At the r²SCAN level, S substituting for O in monoclinic hafnium dioxide (P2_1/c, #14) (at the O site with 3 Hf neighbors (average distance 2.08 Å), spin moment 0 μB in the +4 charge state and 1 μB in the +3 charge state, with the +3 charge state in a metastable structure) (remark: it has rearranged away from the named sites; the same atoms are lower as another defect; one charge is never the lowest (negative U); the host also self-traps holes; such barriers missed their lab check, and real ones can be far lower) shows a classical capture barrier from the configuration-coordinate curves (hole capture at charge +3) of 0.25 eV and a Marcus capture barrier (hole capture at charge +3) of 0.10 eV.
At the HISS level, a vacancy on the Zn sublattice in monoclinic IGZO (P2/m, #10) (ordered-cation model, N↑ − N↓ equivalent to 1 μB at q = -1 and 0 μB at q = -2) (remark: one charge is never the lowest (negative U); such barriers missed their lab check, and real ones can be far lower) shows a classical capture barrier from the configuration-coordinate curves (electron capture at charge -1) of 0.20 eV, a Marcus capture barrier (electron capture at charge -1) of 0.25 eV and a Marcus capture barrier (hole capture at charge -2) of 0.03 eV.
According to DD-r2SCAN, a P–vacancy defect pair (P_Si–V_O) in quartz (silicon dioxide) (P3_221, #154) (total spin moment of 1 μB in the +2 charge state and 0 μB in the +1 charge state, with a metastable structure in the +1 charge state) (remark: such barriers missed their lab check, and real ones can be far lower) has a classical capture barrier from the configuration-coordinate curves (hole capture at charge +1) of 0.54 eV and a Marcus capture barrier (hole capture at charge +1) of 0.35 eV.
At the HISS level, Re on Ga's site in wurtzite GaN (P63mc) (net spin 0 μB at charge +4 and 1 μB at charge +3) (remark: an unsure charge correction; such barriers missed their lab check, and real ones can be far lower) shows a classical capture barrier from the configuration-coordinate curves (hole capture at charge +3) of 0.04 eV and a Marcus capture barrier (hole capture at charge +3) of 0.04 eV.
At the HISS level, interstitial Ir in β-Si3N4 (P63/m) (net spin 1 μB at charge -2 and 0 μB at charge -3, in a metastable form at charge -3) (remark: one charge is never the lowest (negative U); such barriers missed their lab check, and real ones can be far lower) shows a classical capture barrier from the configuration-coordinate curves (electron capture at charge -2) of 0.12 eV and a Marcus capture barrier (electron capture at charge -2) of 0.17 eV.
According to r²SCAN, the Ta interstitial in 4H-silicon carbide (net magnetization 1 μB (q = +2), 0 μB (q = +1)) (remark: from an extrapolated curve; such barriers missed their lab check, and real ones can be far lower) has a classical capture barrier from the configuration-coordinate curves (hole capture at charge +1) of 0.86 eV.
At the HISS level, a vacancy–vacancy defect pair (V_O–V_O) in β-gallia (C2/m, #12) (on O bonded to 3 Ga at 1.87 Å on average and O bonded to 3 Ga at 1.87 Å on average, magnetization 1 μB per cell at charge +1 and 0 μB per cell at charge 0, not the lowest-energy form at charge +1) (remark: one charge is never the lowest (negative U); the host also self-traps holes; from an extrapolated curve; such barriers missed their lab check, and real ones can be far lower) shows a classical capture barrier from the configuration-coordinate curves (hole capture at charge 0) of 0.33 eV.
According to HISS, an As-on-In antisite in CuAu-I ordered In0.5Ga0.5As (P-4m2, #115) (net magnetization 0 μB (q = +2), 1 μB (q = +1)) (remark: such barriers missed their lab check, and real ones can be far lower) has a classical capture barrier from the configuration-coordinate curves (electron capture at charge +2) of 0.04 eV, a Marcus capture barrier (electron capture at charge +2) of 0.04 eV, a classical capture barrier from the configuration-coordinate curves (hole capture at charge +1) of 0.22 eV and a Marcus capture barrier (hole capture at charge +1) of 0.18 eV.